Relaxed structures from a DFT study of P on Si's site next to Y on Zr's site in ZrSiO4 (I41/amd)

They can include metastable forms and reference structures, such as a clean host or a free molecule. Learned potentials proposed many of the starting structures, and made any amorphous part.

A periodic cell (O120PSi29YZr29), relaxed in HSEsol:
180
Lattice="-9.8606 3.2869 -8.9047 3.2869 9.8606 8.9047 9.8606 -3.2869 -8.9047" pbc="T T T"
O -0.027 1.212 -15.904
O 1.205 3.282 -14.438
O 1.201 -0.004 -13.775
Zr 3.287 0.007 -13.364
Si 0.002 3.286 -13.361
O -3.287 2.113 -12.898
O 3.291 2.081 -12.947
O 0.018 2.075 -12.292
O 0.02 4.498 -12.293
P -3.287 3.287 -11.906
Si 3.301 3.29 -11.877
O 2.077 0.004 -11.462
O 4.496 0.004 -11.454
O 2.077 6.576 -11.459
O -4.487 3.286 -10.974
O -2.088 3.287 -10.974
O 2.093 3.287 -10.804
O 4.51 3.29 -10.806
Si 3.285 0.009 -10.39
Zr -6.622 3.288 -10.397
Zr 0.047 3.286 -10.397
Si 3.286 6.574 -10.388
O 6.572 -1.212 -9.976
O 0.004 1.206 -9.988
O 6.574 1.211 -9.976
O 0.005 5.367 -9.988
O -3.289 1.121 -9.306
O 3.293 1.218 -9.318
O 3.295 5.364 -9.319
O -3.286 5.452 -9.306
O 3.277 7.783 -9.319
Si -0.003 0.001 -8.909
Si 6.573 0 -8.914
Y -3.287 3.287 -8.879
Zr 3.32 3.29 -8.902
Si -0.001 6.57 -8.907
O -5.471 3.291 -8.559
O -1.103 3.282 -8.558
O -7.855 3.289 -8.483
O 1.281 3.284 -8.483
O 5.382 3.28 -8.481
O 1.211 0.006 -7.843
O 5.369 0.001 -7.834
O 7.778 -0.001 -7.834
O -1.204 6.579 -7.831
O 1.212 6.564 -7.839
O 5.361 6.583 -7.839
Zr 3.278 0.007 -7.422
Si -6.621 3.293 -7.439
Si 0.046 3.28 -7.439
Si 6.587 3.284 -7.406
Zr -3.287 6.57 -7.423
Zr 3.286 6.574 -7.42
O 3.313 2.074 -7
O 3.315 4.499 -7
O 3.258 8.648 -7
O -3.288 2.035 -6.916
O -3.287 4.539 -6.916
O 0.015 2.074 -6.359
O -6.589 4.499 -6.359
O 0.012 4.487 -6.361
O 6.568 -2.079 -6.321
O 6.579 2.078 -6.321
O 6.576 4.498 -6.34
O -0.003 8.649 -6.34
Zr 6.573 0 -5.977
Si -3.287 3.287 -5.91
Si 3.3 3.287 -5.934
Zr -6.569 6.575 -5.941
Zr -0.003 6.556 -5.945
Zr 6.576 6.591 -5.945
Si 3.272 9.86 -5.934
O 2.081 0.005 -5.533
O 4.512 0 -5.51
O 8.634 -0.001 -5.51
O -4.502 6.599 -5.513
O -2.068 6.596 -5.514
O 2.075 6.567 -5.525
O 4.498 6.581 -5.525
O 2.085 3.29 -4.87
O 4.508 3.278 -4.859
O 8.647 3.277 -4.863
O -2.074 9.87 -4.863
O 2.065 9.869 -4.859
O -4.502 3.289 -4.84
O -2.073 3.285 -4.84
Si 3.284 0 -4.456
Zr -0.002 3.279 -4.459
Si -3.285 6.579 -4.453
Si 3.286 6.574 -4.456
Zr 6.576 3.336 -4.436
Zr -0.004 9.811 -4.436
O -0.006 1.206 -4.042
O 6.573 1.174 -3.993
O 0 5.351 -4.049
O 6.567 5.381 -4.035
O -6.576 7.787 -4.039
O 0.006 7.766 -4.035
O 6.573 7.796 -4.049
O -3.289 1.206 -3.383
O 3.268 1.212 -3.387
O -3.286 5.368 -3.383
O 3.295 5.363 -3.386
O 9.852 5.362 -3.376
O -3.28 7.785 -3.376
O 3.278 7.784 -3.386
Zr -3.287 3.287 -2.969
Zr 3.284 3.29 -2.971
Zr 9.865 3.29 -2.969
Si 0.003 6.549 -2.967
Si 6.569 6.598 -2.967
Zr -3.292 9.857 -2.969
Zr 3.289 9.857 -2.971
O 1.209 3.282 -2.558
O 5.369 3.312 -2.563
O 7.78 3.315 -2.564
O -1.207 9.832 -2.564
O 1.204 9.835 -2.563
O -5.365 9.858 -2.554
O -1.21 3.282 -2.55
O 1.193 -0.001 -1.899
O -1.208 6.548 -1.901
O 1.216 6.545 -1.904
O 5.357 6.603 -1.904
O 7.781 6.599 -1.901
Si 0.001 3.277 -1.485
Si 6.574 3.342 -1.481
Zr -3.274 6.573 -1.484
Zr 3.286 6.574 -1.486
Zr 9.847 6.574 -1.484
Si -0.001 9.806 -1.481
O 3.282 2.08 -1.083
O 3.292 4.497 -1.073
O 9.856 4.499 -1.066
O -3.283 8.648 -1.066
O 3.281 8.65 -1.073
O -3.293 11.067 -1.083
O -0.007 2.069 -0.414
O 0.003 4.481 -0.409
O 6.574 4.564 -0.431
O -0.001 8.583 -0.431
O 6.569 8.666 -0.409
Si 3.289 3.286 -0.004
Zr 0.005 6.553 0.008
Zr 6.567 6.594 0.008
Zr 13.114 6.57 0.003
Si -3.287 9.863 -0.003
O -2.068 6.558 0.426
O 2.078 6.566 0.414
O 4.494 6.581 0.414
O 8.641 6.589 0.426
O 11.051 6.58 0.423
O 2.075 3.281 1.062
O 4.491 3.297 1.073
O -2.084 9.855 1.074
O 2.081 9.85 1.073
Zr 0.007 3.28 1.482
Si 3.286 6.574 1.485
Si 9.847 6.577 1.498
Zr -0.001 9.864 1.482
O 0 5.352 1.909
O 6.574 5.371 1.899
O -0.002 7.776 1.9
O 6.572 7.795 1.909
O -3.3 11.947 2.543
O 3.28 5.364 2.555
O 3.292 7.783 2.555
Si -0.001 6.571 2.97
Si 6.574 6.576 2.97
Zr 3.281 9.859 2.964
O -1.219 9.838 3.39
O 1.214 9.835 3.391
O 1.208 6.577 4.042
O 5.365 6.57 4.042
Zr 3.286 6.574 4.451
Si -0.003 9.855 4.451
O 3.288 8.647 4.866
O 6.553 8.649 5.517
Si 3.271 9.858 5.932
O 2.063 9.857 7.004

A periodic cell (O120PSi29YZr29, charge -2), relaxed in HSEsol:
180
Lattice="-9.8606 3.2869 -8.9047 3.2869 9.8606 8.9047 9.8606 -3.2869 -8.9047" pbc="T T T"
O -0.001 1.207 -15.918
O 1.221 3.294 -14.44
O 1.224 -0.013 -13.79
Si -0.003 3.298 -13.374
Zr 3.275 0.013 -13.339
O -3.281 2.02 -13.108
O 3.307 2.084 -12.939
O 0.006 2.045 -12.372
O -0.017 4.555 -12.376
Zr -0.018 0.019 -11.875
Si 3.334 3.293 -11.865
O 2.074 -0.008 -11.463
O 2.087 6.578 -11.463
O 4.49 0.002 -11.437
O 2.167 3.296 -10.774
O 4.559 3.284 -10.814
O -4.538 3.442 -10.826
O -2.22 3.424 -10.777
Si 3.272 -0.023 -10.376
Zr -6.588 3.299 -10.387
Y -0.01 3.291 -10.39
Si 3.294 6.574 -10.393
O 6.565 -1.209 -9.966
O -0.006 1.123 -9.99
O 6.577 1.206 -9.959
O -0.053 5.464 -9.995
O -3.29 1.228 -9.299
O 3.278 1.189 -9.308
O 3.31 5.37 -9.315
O 3.294 7.79 -9.329
O -3.296 5.371 -9.113
Zr 9.852 -3.281 -8.906
Si 6.569 -0.005 -8.879
Zr 3.279 3.277 -8.906
Si -0.007 6.627 -8.9
Zr -3.274 3.269 -8.783
O -7.785 3.303 -8.489
O -5.367 3.271 -8.479
O 5.369 3.266 -8.484
O -1.252 3.267 -8.375
O 1.251 3.305 -8.397
O 1.206 -0.018 -7.823
O 5.346 -0.007 -7.837
O 7.797 -0.007 -7.846
O -1.197 6.613 -7.805
O 1.218 6.58 -7.843
O 5.367 6.595 -7.838
Zr 3.297 -0.017 -7.419
Si -6.579 3.296 -7.415
Si 0.011 3.294 -7.382
Si 6.573 3.255 -7.406
Zr -3.285 6.582 -7.405
Zr 3.28 6.573 -7.429
O 3.289 2.071 -7.002
O 3.311 4.506 -7.004
O 3.296 8.653 -7.023
O -3.312 2.057 -6.948
O -3.316 4.483 -6.918
O 6.556 -2.091 -6.47
O 6.566 4.509 -6.376
O 0.001 8.634 -6.382
O 0.01 2.077 -6.315
O 6.576 2.078 -6.308
O -6.566 4.503 -6.345
O -0.007 4.505 -6.309
Zr 6.57 6.597 -5.951
Zr 0.008 0.004 -5.936
Si -3.296 3.269 -5.875
Si 3.285 3.288 -5.945
Zr -6.578 6.581 -5.933
Zr -0.003 6.598 -5.916
Si 3.292 9.857 -5.942
Zr 6.573 -0.103 -5.835
O 8.668 0.026 -5.56
O 2.067 -0.005 -5.51
O 4.473 0.013 -5.528
O -4.502 6.587 -5.497
O -2.077 6.572 -5.505
O 2.081 6.582 -5.534
O 4.496 6.59 -5.528
O 2.078 3.298 -4.87
O 4.495 3.299 -4.878
O 8.646 3.333 -4.896
O 2.085 9.834 -4.883
O -2.097 9.854 -4.873
O -4.508 3.269 -4.817
O -2.078 3.264 -4.825
Zr 6.574 3.369 -4.489
Si 3.283 6.593 -4.459
Zr 0.002 9.984 -4.483
Si 3.285 0.008 -4.446
Zr 0.004 3.297 -4.435
Si -3.284 6.575 -4.438
O 6.562 5.412 -4.095
O 0.005 1.214 -4.03
O 6.546 1.219 -4.034
O 0.003 5.361 -4.01
O -6.553 7.789 -4.035
O -0.003 7.785 -4.043
O 6.569 7.803 -4.038
O -3.292 1.219 -3.388
O 3.274 1.228 -3.384
O -3.272 5.36 -3.372
O 3.258 5.38 -3.396
O 9.881 5.378 -3.388
O -3.275 7.786 -3.371
O 3.293 7.793 -3.384
Si 0.002 0.004 -2.969
Zr 3.294 3.313 -2.977
Zr 9.844 3.298 -2.964
Si 0.001 6.596 -2.969
Si 6.565 6.583 -2.983
Zr -3.271 9.865 -2.978
Zr -3.293 3.29 -2.934
O 7.795 3.443 -2.591
O 5.315 3.469 -2.577
O -5.353 9.864 -2.555
P 6.513 1.01 -2.494
O -1.212 3.287 -2.535
O 1.209 3.288 -2.549
O -1.227 9.889 -2.539
O 1.213 9.868 -2.547
O 1.209 0.009 -1.895
O -1.203 6.584 -1.887
O 1.207 6.588 -1.89
O 5.356 6.553 -1.917
O 7.778 6.566 -1.926
Si 6.557 3.097 -1.54
Si 0.004 3.294 -1.475
Zr -3.271 6.573 -1.466
Zr 3.281 6.566 -1.491
Zr 9.857 6.581 -1.504
Si -0.002 9.896 -1.494
O 3.314 2.089 -1.064
O 3.246 4.505 -1.063
O 9.891 4.558 -1.056
O -3.283 8.656 -1.062
O -3.284 11.085 -1.068
O 3.291 8.589 -1.045
O 6.568 4.409 -0.451
O 0.008 2.079 -0.414
O 0.006 4.508 -0.413
O 6.555 8.613 -0.423
O -0.005 8.674 -0.421
Si 3.282 3.298 0.008
Zr 6.568 6.487 -0.035
Zr 0.005 6.586 -0.004
Si 3.288 9.815 0.002
Si -3.284 9.871 -0.004
O 4.496 6.538 0.411
O 8.638 6.528 0.371
O -2.071 6.564 0.43
O 2.073 6.576 0.422
O 11.073 6.555 0.383
O 2.067 3.279 1.067
O 4.476 3.314 1.095
O 2.077 9.844 1.077
O -2.075 9.873 1.068
Si 9.851 6.529 1.436
Zr -0.015 3.296 1.489
Si 3.289 6.57 1.483
Zr 0.005 9.853 1.481
O 0.015 5.379 1.892
O 6.566 5.364 1.885
O 0.006 7.794 1.885
O 6.567 7.774 1.884
O 3.298 7.784 2.549
O 3.275 5.368 2.561
O -3.286 11.947 2.557
Si 0.008 6.586 2.963
Si 6.564 6.576 2.957
O -1.211 9.856 3.381
O 1.213 9.865 3.381
O 1.219 6.608 4.026
O 5.354 6.572 4.029
Si 0.002 9.868 4.447
Zr 3.283 6.575 4.455
O 3.292 8.654 4.868
O 6.558 8.664 5.534
O 2.08 9.874 7
